First-principles data

BaSrRhO₄ (No. 107) | r²SCAN | magnetisation: 0.12 T | spin polarisation at Fermi level: -92 %
Ru₂FeSn (No. 225) | r²SCAN | magnetisation: 0.86 T | spin polarisation at Fermi level: 8 %; vs measured: saturation moment per atom 0.825 μB (Heusler, 77 K, in a field of 7 kOe)
Ac₃ZnFe₂O₉ (No. 164) | r2SCAN+U | magnetisation: 0.56 T | spin polarisation at Fermi level: 100 %
Ni₃Rh₂ (No. 139) | r²SCAN | magnetisation: 0.86 T | spin polarisation at Fermi level: -58 %
TiCr₃Ni₁₂ (No. 123) | r²SCAN | magnetisation: 0.44 T | spin polarisation at Fermi level: 86 %
UCr2Si2 (I4/mmm) | r²SCAN | magnetisation: 0.34 T | spin polarisation at Fermi level: 76 %
MnFeZn₄ (No. 123) | r²SCAN | magnetisation: 0.92 T | spin polarisation at Fermi level: -51 %
Cs2NaPuCl6 (Fm-3m) | r2SCAN+U | magnetisation: 0.18 T
FePt₂ (No. 141) | r²SCAN | magnetisation: 1.08 T | spin polarisation at Fermi level: -32 %
Cu₃S₂ (No. 113) | r²SCAN | magnetisation: 0.10 T | spin polarisation at Fermi level: -40 %
CoNi₂ (No. 62) | r²SCAN | magnetisation: 1.22 T | spin polarisation at Fermi level: -59 %
Co2Rh4Pt3 (C2/m) | r²SCAN | magnetisation: 0.71 T | spin polarisation at Fermi level: -12 %